DFT results

compound  space group  case  functional  remark  E$_{vac}$ − E$_{VBM}$ [eV]
hafnium(IV) selenide  -  nanosheet  DFT (PBEsol)  -  5.60
cotunnite-type plumbous fluoride(001) surface  -  11.5 Å thick layer  DFT (PBEsol)  -  6.33
germanium-III(001) surface  -  3.6 Å thick hydrogen-passivated film  DFT (PBEsol)  -  5.72
ilmenite-type MgSnO3  R-3  (0001) surface, 18.8 Å film  revTPSS  -  6.14
GeSb$_{2}$Se$_{2}$Te$_{2}$  -  nanosheet  DFT (LDA)  doubtful  5.85
ordered Sn$_{0.25}$Si$_{0.75}$(100) surface  C2/m, no. 12  13.2 Å thick hydrogen-passivated film  DFT (r2SCAN)  -  4.78
aluminium arsenide  -  (10-10) thin film, thickness of about 14 Å, with substitution of the outermost As by Sb  r2SCAN+rVV10  -  4.66
aluminium orthophosphate(100) surface  I-4, no. 82  5.1 Å thick layer  DFT (PBEsol)  -  8.43
lutetium sesquioxide  -  (0001) thin film, with a thickness of about 12 Å  LAK  -  7.07
AlIn3Se4  -  sheet  DFT (r2SCAN)  doubtful  5.65
Ga$_{2}$InP$_{2}$As(100) surface  Imm2, no. 44  4.0 Å thick layer  BLYP  -  4.95
GeWTe$_{3}$  -  nanosheet  revPBE  -  4.22
ordered Sc$_{0.5}$Al$_{0.5}$N(010) surface  Pna2$_{1}$, no. 33  10.3 Å thick layer  DFT (r2SCAN)  -  4.75
Bi2O2Te  I4/mmm  (101) surface, 11.4 Å film  DFT (PBEsol)  -  3.96
vacancy-ordered double perovskite caesium hafnium chloride(111) surface  -  17.9 Å thick layer  optB88-vdW  -  7.02
ordered InP$_{0.5}$As$_{0.5}$(11-20) surface  P3m1, no. 156  4.3 Å thick layer  DFT (PBE)  -  5.43